| Crystal | Space group | Case | Method | Computed band gap E$_g$ [eV] |
|---|---|---|---|---|
| trigonal AlGa$_2$P$_2$As | P3m1 | (0001)-plane biaxial strain: +2.4% | DSH | 1.95 |